Simulation summary

| Crystal | Symmetry | Functional | Computed band-gap energy [eV] | measured |
|---|---|---|---|---|
| UGe3 | Pm-3m | r²SCAN-L | 0.00 | band gap = 0 eV (a metal, no gap) |